When Cs2KPaS4 (space group P2/m) is calculated with r2SCAN+rVV10, the elastic stiffness constant C11 is 46.6 GPa, the elastic stiffness constant C12 is 15.7 GPa, the elastic stiffness constant C13 is 18.4 GPa, the elastic stiffness constant C22 is 69.1 GPa, the elastic stiffness constant C23 is 22.6 GPa and the elastic stiffness constant C33 is 66.1 GPa.
We ran DFT (r2SCAN) on Ni2CuSn (space group Fm-3m) and found that its average net Bader charge per Ni atom is -0.23 e, its average net Bader charge per Cu atom is 0.03 e and its average net Bader charge per Sn atom is 0.43 e.
We ran r2SCAN+rVV10 on C13H11FeN2O9 (space group P-1) and found that its ΔE_f is -0.53 eV/atom.
We ran DFT (r2SCAN) on LaRhGe3 (space group I4mm) and found that its real part of the relative permittivity at 633 nm is 2.2 and its ε_2 at 633 nm is 23.